Calculated properties

crystal & case & functional & remark & result \\
\hline
bare Ru(0001) & reaction [C4H9S]* + SiH3(NiPr2) → NiPr2* + [C4H9S]SiH3 (SiH3(NiPr2) = (diisopropylamino)silane) at a full inhibitor layer of butanethiol (bound by BuSH → C4H9S* + ½ H2; 5.7 per nm²), 1.57 nm² cell, gas at 10 Pa & transition-state theory on optB88-vdW//r²SCAN+rVV10 & not checked against measurements; from a constrained structure, not a true saddle; the final products' energy is unknown; with estimated vibrations & base-10 logarithm of the per-site net rate in s⁻¹ at 150 °C, assuming no competing reactions -75.2; base-10 logarithm of the per-site net rate in s⁻¹ at 250 °C, assuming no competing reactions -61.0; base-10 logarithm of the per-site net rate in s⁻¹ at 350 °C, assuming no competing reactions -51.3 \\
a-Al2O3 slab with 7.2 surface OH per nm² & reaction O-H* + MoO2Cl2 → O-MoO2Cl* + HCl at a full inhibitor layer of butylphosphonic acid (bound by BuPO3H2 + OH* → PC4H10O3* + H2O; 5.4 per nm²), less one molecule per cell,, in-plane cell area 1.11 nm², pressure of the gas 10 Pa & transition-state theory on ωB97M-V//r²SCAN+rVV10 & not checked against measurements; a higher saddle may lie on the way; one patch of a glass that a learned potential made; the reference layer relaxed to a lower form; the slab has a lower form; with estimated vibrations & base-10 logarithm of the per-site net rate in s⁻¹ at 250 °C, assuming no competing reactions 2.6; base-10 logarithm of the per-site net rate in s⁻¹ at 400 °C, assuming no competing reactions 1.7; base-10 logarithm of the per-site net rate in s⁻¹ at 550 °C, assuming no competing reactions 1.2 \\
amorphous SiO2 with 4.1 OH per nm² & reaction [C4H10O3P]* + Mo(cht)(CO)3 → [C4H10O3P]Mo(cht)(CO)2* + CO (Mo(cht)(CO)3 = tricarbonyl(cycloheptatriene)molybdenum) at a full inhibitor layer of butylphosphonic acid (bound by BuPO3H2 + OH* → PC4H10O3* + H2O; 3.4 per nm²), less one molecule per cell,, 1.45 nm² cell, gas at 10 Pa & transition-state theory on HSE06-D3(BJ)//r²SCAN+rVV10 & not checked against measurements; an unconfirmed saddle; one patch of a glass that a learned potential made; the separated products may be too high; the slab has a lower form; with estimated vibrations & base-10 logarithm of the per-site net rate in s⁻¹ at 150 °C, assuming no competing reactions -8.8; base-10 logarithm of the per-site net rate in s⁻¹ at 250 °C, assuming no competing reactions -7.3; base-10 logarithm of the per-site net rate in s⁻¹ at 350 °C, assuming no competing reactions -6.2 \\
bare TiN(100) & reaction Mo(NtBu)2(NMe2)2 → Mo(NtBu)2(NMe2)* + NMe2* (Mo(NtBu)2(NMe2)2 = bis(tert-butylimido)bis(dimethylamido)molybdenum) at a full inhibitor layer of butanal (bound by butanal → C4H7O* + ½ H2; 5.6 per nm²), less one molecule per cell,, 1.78 nm² cell, gas at 10 Pa & transition-state theory on optB88-vdW//r²SCAN+rVV10 & not checked against measurements; a product has no bond to the surface, and might desorb; an unconfirmed saddle; the product can fall back, so it assumes a further step that takes 1 s; with estimated vibrations & base-10 logarithm of the per-site net rate in s⁻¹ at 150 °C, assuming no competing reactions -22.3; base-10 logarithm of the per-site net rate in s⁻¹ at 250 °C, assuming no competing reactions -20.1; base-10 logarithm of the per-site net rate in s⁻¹ at 350 °C, assuming no competing reactions -19.8 \\